DFT results

Br4I3Cl in Imm2 was studied in PBEsol+D3(BJ) (remark: doubtful: it includes the strain energy of another functional's geometry), where its excess enthalpy over a mechanical mixture of Cmcm BrCl and Cmcm BrI equals -6.399 meV/atom.